Simulation summary

formula, case, theory, remark, "log10 of the rate constant in cm³ molecule⁻¹ s⁻¹ (100 °C, high-pressure limit)", "log10 of the rate constant in cm³ molecule⁻¹ s⁻¹ (200 °C, high-pressure limit)", "log10 of the rate constant in cm³ molecule⁻¹ s⁻¹ (300 °C, high-pressure limit)", "log10 of the rate constant in cm³ molecule⁻¹ s⁻¹ (400 °C, high-pressure limit)"
gas-phase abstraction Ti(N(CH3)2)3Cp + H → Ti(CH3NCH2)(N(CH3)2)2Cp + H2, -, transition-state theory with Eckart tunneling on ωB97M-V//ωB97X-D3(BJ), not checked against measurements, -12.6, -12.2, -12.0, -11.8
the gas-phase ligand exchange MoO2F2 + SiH2Cl2 → MoH(O)2F + SiHCl2F, -, transition-state theory with Eckart tunneling on PBE0-D3(BJ)//ωB97X-D3(BJ), not checked against measurements, -24.4, -22.4, -21.1, -20.2
gas-phase protolysis Rh(acac)3 + HI → Rh(acac)2I + Hacac, "Hacac: acetylacetone (enol), acac: acetylacetonate", transition-state theory with Eckart tunneling on PBE0-D3(BJ)//ωB97X-D3(BJ), the same calculation in ωB97M-V missed its lab check on rates, -23.4, -21.3, -19.9, -18.9
vapor-phase ligand metathesis of WO2Cl2 with AlH3 giving WH(O)2Cl and AlH2Cl, -, transition-state theory with Eckart tunneling on ωB97M-V//ωB97X-D3(BJ), "not checked against measurements; in ωB97M-V at 300 °C it's limited by collisions, so only an upper bound; overstated, as the saddle lies below the reactants", -9.4, -9.3, -9.3, -9.3
gas-phase silylation MoO2(acac)2 + Si2H6 → MoO2(SiH3)(acac) + SiH3OC(CH3)(CHC(CH3)(O)), acac: acetylacetonate, transition-state theory with Eckart tunneling on r2SCAN-D4//ωB97X-D3(BJ), "not checked against measurements; part of the path wasn't followed, so the barrier may be higher", -40.7, -35.4, -32.0, -29.5
the gas-phase protolysis WF6 + HN(CH3)2 → W(N(CH3)2)F5 + HF, -, transition-state theory with Eckart tunneling on ωB97M-V//ωB97X-D3(BJ), this method missed its lab check on rates, -26.6, -24.0, -22.3, -21.1
gas-phase reaction SiCl3(CH2CH2CH3) + cyclo[OSiH2OSiH2OSiH2OSiH2] → SiCl2(CH2CH2CH3)(OSiH2OSiH2OSiH2OSiH2Cl), second reactant: a molecular model of a siloxane ring of four Si; surface modeled: silica, transition-state theory with Eckart tunneling on r2SCAN-D4//ωB97X-D3(BJ), "not checked against measurements; part of the path wasn't followed, so the barrier may be higher", -33.3, -29.8, -27.5, -25.8
the gas-phase protolysis IrF6 + HCl → IrClF5 + HF, -, transition-state theory with Eckart tunneling on PW6B95-D3(BJ)//ωB97X-D3(BJ), the same calculation in ωB97M-V missed its lab check on rates; one step's saddle wasn't found in DFT; strong spin-orbit coupling is left out, -27.5, -24.0, -21.7, -20.1
SiHCl2 + H2 abstraction channel of the gas-phase H + SiH2Cl2 reaction, -, transition-state theory with Eckart tunneling on PBE0-D3(BJ)//ωB97X-D3(BJ), -, -10.5, -10.4, -10.3, -10.2
vapor-phase ligand metathesis of WOF4 with SiH2Cl2 giving WOClF3 and SiH2ClF, -, transition-state theory with Eckart tunneling on PW6B95-D3(BJ)//ωB97X-D3(BJ), "not checked against measurements; part of the path wasn't followed, so the barrier may be higher", -21.4, -20.0, -19.0, -18.3
the gas-phase reaction Si(CH3)2(N(CH3)2)2 + C6H5OH → Si(CH3)2(OC6H5)(N(CH3)2) + HN(CH3)2, "second reactant: a molecular model of a phenolic hydroxyl; surface modeled: an oxidised carbon mask, or a resist", transition-state theory with Eckart tunneling on PBE0-D3(BJ)//ωB97X-D3(BJ), "not checked against measurements; part of the path wasn't followed, so the barrier may be higher", -23.7, -22.2, -21.2, -20.5
gas-phase reaction SiCl3(CH2CH2CH3) + Si(OH)(OSiH3)3 → SiCl2(OH)(CH2CH2CH3) + SiCl(OSiH3)3, second reactant: a molecular model of a lone silanol; surface modeled: silica, transition-state theory with Eckart tunneling on r2SCAN-D4//ωB97X-D3(BJ), "not checked against measurements; part of the path wasn't followed, so the barrier may be higher; a lower saddle may exist", -30.1, -27.5, -25.8, -24.6